Computed values

TiSi2-type RuAl2 | PBE | K0: 168 GPa
HfTa2Nb4N7 in Cm | PET-MAD-S 1.6 (machine-learned potential) | K0: 258 GPa
tetragonal Fe3CoNi2 in P4/mmm, no. 123 | SevenNet-0 (machine-learned potential) | K0: 141 GPa
fcc aluminum | EAM (force field) | K0: 78 GPa [experimental value: bulk modulus = 75 GPa (adiabatic)]
trigonal Ba3O2Se in P-3m1, no. 164 | SevenNet-0 (machine-learned potential) | K0: 55 GPa
monoclinic Fe6ZnGa in P2/m, no. 10 | MACE-MPA-0 (machine-learned potential) | K0: 154 GPa
trigonal ZrSiC2 in P3m1, no. 156 | PET-OMAD-S (machine-learned potential) | K0: 162 GPa
cubic iron in Fm-3m, no. 225 | LDA (remark: doubtful) | K0: 346 GPa [experimental value: Fe (Im-3m): bulk modulus = 170 GPa (293 K)]
pyrite-type platinum diantimonide | PBE | K0: 102 GPa
cubic Fe3AlB in Pm-3m, no. 221 | PBEsol | K0: 207 GPa
tetragonal Li2Cd5 in P4/mbm, no. 127 | PET-OMAD-S (machine-learned potential) | K0: 43 GPa
rhombohedral Zn2ZrGeO6 in R3, no. 146 | SevenNet-l3i5 (machine-learned potential) | K0: 178 GPa